Simulation summary

Task: estimate the RPBE//r2SCAN+rVV10 result for an inhibitor layer of pinacolborane (bound by HBpin → BC6H12O2* + ½ H2) on pristine Mo(110) (1.54 nm² supercell) (remark: r2SCAN+rVV10 missed its lab check on layers' densities and losses; this form may be reached only by further steps).
Answer: mean reaction energy of the molecules added between 0 and 0.7 per nm² -0.14 eV, mean reaction energy of the molecules added between 0.7 and 1.3 per nm² 0.02 eV, mean reaction energy of the molecules added between 1.3 and 2 per nm² 0.44 eV and mean reaction energy of the molecules added between 2 and 2.6 per nm² 0.54 eV

Q: What does optB88-vdW on rev-vdW-DF2 geometries give for an ordered monolayer of the amine C6H7N (R-NH2 → RNH2*, R = phenyl) on anatase-type TiO2 with a clean exposed (101) plane (remark: not checked against measurements; a small difference, which magnifies errors)?
A: The ΔE per added molecule (2.58 → 3.45 molecules/nm², ΔE < 0 favorable) is -1.5 eV and the ΔE per added molecule (3.45 → 5.17 molecules/nm², ΔE < 0 favorable) is -0.5 eV.

Q: What does r2SCAN+rVV10 give for an inhibitor layer of aniline (bound by aniline → C6H6N* + H*, opening a bond of the surface) on Si0.5Ge0.5(100)(2×1) at 1 ML H coverage (one H on each dimer atom) (1.22 nm² supercell) (remark: this method missed its lab check on layers' densities and losses; this layer may not form)?
A: The mean reaction energy of the molecules added between 0 and 0.8 per nm² is -0.52 eV, the mean reaction energy of the molecules added between 0.8 and 1.6 per nm² is -0.82 eV, the mean reaction energy of the molecules added between 1.6 and 2.4 per nm² is -0.34 eV and the mean reaction energy of the molecules added between 2.4 and 3.3 per nm² is -0.41 eV.

Task: estimate the r2SCAN+rVV10 result for an inhibitor layer of benzotriazole (bound by benzotriazole + OH* → C6H4N3* + H2O) on amorphous HfO2 with 6.7 OH/nm² (1.19 nm² supercell) (remark: this method missed its lab check on layers' densities and losses; one patch of a glass that a learned potential made).
Answer: mean reaction energy of the molecules added between 0 and 0.8 per nm² -0.50 eV, mean reaction energy of the molecules added between 0.8 and 1.7 per nm² -0.34 eV, mean reaction energy of the molecules added between 1.7 and 2.5 per nm² -0.66 eV, mean reaction energy of the molecules added between 2.5 and 3.3 per nm² -0.30 eV, mean reaction energy of the molecules added between 3.3 and 4.2 per nm² -0.11 eV and mean reaction energy of the molecules added between 4.2 and 5 per nm² 0.89 eV

Task: estimate the r2SCAN+rVV10 result for an inhibitor layer of phenylphosphonic acid (bound by PhPO3H2 → PC6H6O3* + ½ H2) on pristine Cu(111) (1.48 nm² supercell) (remark: this method missed its lab check on layers' densities and losses).
Answer: mean reaction energy of the molecules added between 4 and 4.7 per nm² -1.53 eV and mean reaction energy of the molecules added between 4.7 and 5.4 per nm² 0.90 eV

Task: estimate the HSE06-D3(BJ)//r2SCAN+rVV10 result for an inhibitor layer of pyridine (bound by pyridine → pyridine*) on amorphous SiO2 with 4.1 OH/nm² (1.45 nm² supercell) (remark: r2SCAN+rVV10 missed its lab check on layers' densities and losses; one more molecule would fit; one patch of a glass that a learned potential made; the slab has a lower form; this layer may not form).
Answer: mean reaction energy of the molecules added between 1.4 and 2.1 per nm² -0.77 eV and mean reaction energy of the molecules added between 2.1 and 2.8 per nm² -0.69 eV

Q: What does rev-vdW-DF2//r2SCAN+rVV10 give for an inhibitor layer of ethanethiol (bound by EtSH → C2H5S* + ½ H2) on pristine Ru(0001) (1.57 nm² supercell) (remark: r2SCAN+rVV10 missed its lab check on layers' densities and losses)?
A: The mean reaction energy of the molecules added between 4.4 and 5.1 per nm² is -1.58 eV, the mean reaction energy of the molecules added between 5.1 and 5.7 per nm² is -1.34 eV, the mean reaction energy of the molecules added between 5.7 and 6.3 per nm² is -0.95 eV and the mean reaction energy of the molecules added between 6.3 and 7 per nm² is -0.23 eV.

Task: estimate the rev-vdW-DF2 result for an ordered monolayer of the phosphonic acid C18H39O3P (R-PO(OH)2 → RPO3* + H2, R = octadecyl) on clean tungsten (110) surface (remark: not checked against measurements; a small difference, which magnifies errors).
Answer: ΔE per added molecule (3.54 → 4.04 molecules/nm², ΔE < 0 favorable) -4.9 eV and ΔE per added molecule (4.04 → 4.72 molecules/nm², ΔE < 0 favorable) -5.4 eV

Task: estimate the HSE06-D3(BJ)//r2SCAN+rVV10 result for an inhibitor layer of ethanol (bound by EtOH → C2H5O* + H*, opening a bond of the surface) on NH2/NH-terminated amorphous Si3N4 (4.3 NH2/nm², 4.3 NH/nm²) (1.16 nm² supercell) (remark: r2SCAN+rVV10 missed its lab check on layers' densities and losses; one more molecule would fit; one patch of a glass that a learned potential made; sensitive to the site; the slab has a lower form; this layer may not form).
Answer: mean reaction energy of the molecules added between 0.9 and 1.7 per nm² -1.34 eV and mean reaction energy of the molecules added between 1.7 and 2.6 per nm² -0.84 eV

Q: What does r2SCAN+rVV10 on rev-vdW-DF2 geometries give for an ordered monolayer of the phosphonic acid C2H7O3P (R-PO(OH)2 → RPO3H* + H*, R = ethyl, H* on a surface anion) on clean alpha-Al2O3 (0001) (remark: not checked against measurements; a small difference, which magnifies errors; at one density or more, protons moved, so the layer isn't quite the equation's product; at one density or more, includes a rearrangement of the surface)?
A: The ΔE per added molecule (2.56 → 3.41 molecules/nm², ΔE < 0 favorable) is -1.4 eV and the ΔE per added molecule (3.41 → 5.11 molecules/nm², ΔE < 0 favorable) is -3.6 eV.

Q: What does rev-vdW-DF2 give for an ordered monolayer of the thiol C18H38S (R-SH → RS* + H*, R = octadecyl, H* on a surface anion) on bare rutile SnO2(110) (remark: not checked against measurements; sensitive to the slab's thickness; a small difference, which magnifies errors)?
A: The ΔE per added molecule (2.33 → 3.11 molecules/nm², ΔE < 0 favorable) is -2.8 eV.

Q: What does optB88-vdW//r2SCAN+rVV10 give for an inhibitor layer of acetic acid (bound by AcOH + H* → C2H3O2* + H2) on silicon (100) surface, 2×1 dimer reconstruction, with one hydrogen atom on each dimer atom (1.18 nm² supercell) (remark: r2SCAN+rVV10 missed its lab check on layers' densities and losses; this layer may not form)?
A: The mean reaction energy of the molecules added between 5.1 and 5.9 per nm² is -0.82 eV and the mean reaction energy of the molecules added between 5.9 and 6.8 per nm² is -0.87 eV.

Task: estimate the optB88-vdW on rev-vdW-DF2 geometries result for an ordered monolayer of the amine C18H39N (R-NH2 → RNH2*, R = octadecyl) on adsorbate-free TiN(100) (remark: not checked against measurements; a small difference, which magnifies errors).
Answer: ΔE per added molecule (3.20 → 3.74 molecules/nm², ΔE < 0 favorable) -2.8 eV and ΔE per added molecule (3.74 → 4.48 molecules/nm², ΔE < 0 favorable) -2.9 eV

Q: What does rev-vdW-DF2//r2SCAN+rVV10 give for an inhibitor layer of (dimethylamino)trimethylsilane (bound by SiMe3(NMe2) + H* → SiC3H9* + C2H7N) on a-Si2N2O (NH2: 1.7 nm⁻², OH: 3.4 nm⁻², NH: 3.4 nm⁻²) (1.18 nm² supercell) (remark: r2SCAN+rVV10 missed its lab check on layers' densities and losses; one patch of a glass that a learned potential made; the slab has a lower form)?
A: The mean reaction energy of the molecules added between 0 and 0.8 per nm² is -0.91 eV, the mean reaction energy of the molecules added between 0.8 and 1.7 per nm² is -0.75 eV, the mean reaction energy of the molecules added between 1.7 and 2.5 per nm² is -0.32 eV and the mean reaction energy of the molecules added between 2.5 and 3.4 per nm² is 0.33 eV.

Q: What does BEEF-vdW on rev-vdW-DF2 geometries give for an ordered monolayer of the phosphonic acid C6H7O3P (R-PO(OH)2 → RPO3H* + H*, R = phenyl, H* on a surface anion) on pristine m-ZrO2(-111) (remark: not checked against measurements; a small difference, which magnifies errors; at one density or more, protons moved, so the layer isn't quite the equation's product)?
A: The ΔE per added molecule (2.25 → 4.51 molecules/nm², ΔE < 0 favorable) is -1.2 eV.

Q: What does optB88-vdW on rev-vdW-DF2 geometries give for an ordered monolayer of the phosphonic acid C12H24F3O3P (R-PO(OH)2 → RPO3H* + H*, R = 12,12,12-trifluorododecyl, H* on a surface anion) on pristine m-WO3(001) (remark: not checked against measurements; a small difference, which magnifies errors; at one density or more, protons moved, so the layer isn't quite the equation's product)?
A: The ΔE per added molecule (1.84 → 3.69 molecules/nm², ΔE < 0 favorable) is -3.5 eV.